1. ordered Zn$_{0.5}$Cd$_{0.5}$Sn$_{0.5}$Ge$_{0.5}$As$_2$ (P1, triclinic): r2SCAN formation energy referenced to the P1 phases of ZnCdGe$_2$As$_4$ and ZnCdSn$_2$As$_4$ 6.996 meV/atom
2. As$_{12}$Cd$_3$GeSn$_5$Zn$_3$ (P1, triclinic): r2SCAN+rVV10 (remark: doubtful: it includes the strain energy of another functional's geometry) formation energy referenced to the P1 phases of ZnCdGe$_2$As$_4$ and ZnCdSn$_2$As$_4$ 4.378 meV/atom
3. As$_{12}$Cd$_3$Ge$_5$SnZn$_3$ (P1, triclinic): r2SCAN+rVV10 (remark: doubtful: it includes the strain energy of another functional's geometry) formation energy referenced to the P1 phases of ZnCdGe$_2$As$_4$ and ZnCdSn$_2$As$_4$ 2.686 meV/atom